With r2SCAN, we obtain for a (100)-oriented surface of monoclinic RuNiSi4 (C2/m) (6.3 Å film) (remark: doubtful: it includes the strain energy of another functional's geometry) a surface energy σ of 1.33 J m-2.
Calculations on a (110)-oriented surface of rock-salt NaBr (10.5 Å film) with AM05 yield a surface energy σ of 0.27 J m-2. As measured, NaBr (Fm-3m) has a surface energy of 0.178 J/m² ((001) face, extrapolated to 0 K, cleavage or contact angle).
Calculations on a (111)-oriented surface of cubic GdPt3 (Pm-3m) (4.7 Å film) with r2SCAN yield a surface energy σ of 1.50 J m-2.
With PBE, we obtain for the (100) surface of CsRbO2 (Imm2) (4.2 Å film) (remark: doubtful: it includes the strain energy of another functional's geometry) a surface energy σ of 0.27 J m-2.
With MACE-MPA-0 (machine-learned potential), we obtain for a (11-20)-oriented surface of rhombohedral HfZrCN (R3m) (8.2 Å film) a surface energy σ of 2.87 J m-2.
Calculations on the (111) surface of vacancy-ordered double perovskite Cs2SnCl6 (Fm-3m) (6.2 Å film) with PBE yield a surface energy σ of 0.06 J m-2.
With optB88-vdW, we obtain for a (0001)-oriented surface of α-Rh2O3 (4.6 Å film) (remark: doubtful: it includes the strain energy of another functional's geometry) a surface energy σ of 1.55 J m-2.
With PBE, we obtain for a (001)-oriented surface of monoclinic Li2CrO3 (C2/c) (7.0 Å film) a surface energy σ of 1.18 J m-2.
Calculations on a (100)-oriented surface of tetragonal CsAgF3 (I4/mcm) (12.6 Å film) with PBEsol yield a surface energy σ of 0.28 J m-2.
Calculations on a (110)-oriented surface of tetragonal TaRu2Al (P4/mmm) (8.8 Å film) with r2SCAN (remark: doubtful: it includes the strain energy of another functional's geometry) yield a surface energy σ of 2.58 J m-2.
Calculations on a (001)-oriented surface of monoclinic Co2Cu (P2/m) (18.2 Å film) with PET-OMat-S (machine-learned potential) yield a surface energy σ of 1.67 J m-2.
Calculations on a (11-20)-oriented surface of rhombohedral MgCdSe2 (R-3m) (5.9 Å film) with PBEsol yield a surface energy σ of 0.79 J m-2.